(001)-oriented WIr3 surface (space group Pmmn), 9.6 Å thick film / HSE06 / work function 5.21 eV
Cs2K2HgSb2 (space group R-3m) / PBEsol / hole mass (harmonic mean over directions) 1.099 m_e / shear modulus (Hill average) 4.22 GPa / Young's modulus (Hill average) 11.32 GPa / elastic constant C11 18.61 GPa / elastic constant C12 6.61 GPa
Ta2NiPtSi2 (space group P-4m2) / HSE06 / density of states within about 0.4 eV of the Fermi level 0.577 states/eV per atom
americium oxychloride (AmOCl) (space group P4/nmm), neutral Cu in an interstitial position, 24 atoms/cell / PBEsol (remark: doubtful) / density of states within about 0.4 eV of the Fermi level 1.319 states/eV per atom / spin polarisation near the Fermi level 100 %
D022 TaPd3 (space group I4/mmm), Sn substituting for Pd (site 2 of 2), 1 in 27 / HSE12s / density of states within about 0.4 eV of the Fermi level 0.350 states/eV per atom
Zr8Ga4B3C (space group R-3m) / PBEsol / formation energy -0.58 eV/atom
YMn2Ge2 (space group I4/mmm), neutral Ge self-interstitial, 25 atoms/cell / HISS / density of states within about 0.4 eV of the Fermi level 0.250 states/eV per atom / spin polarisation near the Fermi level -31.99 % / net spin moment of the cell 38.64 μB / largest spin moment on one atom 4.139 μB
Cs2BaI4 (space group C2/m), (001) surface, 9.3 Å film / HSE12 (remark: doubtful: it includes the strain energy of another functional's geometry) / surface energy 0.09 J/m2
MnP-type iron arsenide (space group Pnma) / PBEsol+SOC (remark: not the ground state) / net magnetic moment 0.23 μB/atom
ScRh3C (space group Pm-3m), neutral B in an interstitial position, 35 atoms/cell / r2SCAN / calculated gap between filled and empty levels 0.000 eV
KBa3Nb4O12 (space group P4/mmm), neutral vacant Ba site (site 3 of 3), 40-atom supercell, elemental reference states / r2SCAN (remark: doubtful) / formation energy 3.65 eV
Cu2CdSnTe4 (space group I-42m), Fe incorporated on the Cu sublattice, 25% Fe doping / HSE06 (remark: doubtful: the moment doesn't fit the electron count, so bands are partly filled on this k-mesh) / calculated widest gap near the Fermi level 0.267 eV / calculated gap between filled and empty levels 0.000 eV / net spin moment of the cell 3.249 μB / largest spin moment on one atom 3.393 μB
RuPt9Pd2 (space group P4/mmm), Au substituting for Pt (site 1 of 4), 1 in 18 / PBEsol / density of states within about 0.4 eV of the Fermi level 1.405 states/eV per atom
ZrO2, (001) film, about 8 Å thick / LDA / calculated band gap 3.76 eV
Ca2AgAl7 (space group P4mm), Mg incorporated on the Ag sublattice, 1-in-4 replacement / LDA (remark: doubtful: it includes the strain energy of another functional's geometry) / substitution energy 1.14 eV
ZrSnS3Se (space group Pmn21), sheet, 3 layers / HISS+SOC (remark: doubtful) / electron affinity 6.05 eV